DFT results

1. Y2TiIr2 (space group C2/c): DFT-r2SCAN volume per atom 21.1 Å3/atom
2. Bi₂HgFr₄ (space group #166): r2SCAN+SOC hole-band spin splitting 0.00 meV, linear spin-splitting coefficient for holes 0.00 eV Å, energy separation of the spin-split conduction bands 0.00 meV, spin-splitting parameter α of the conduction band 0.00 eV Å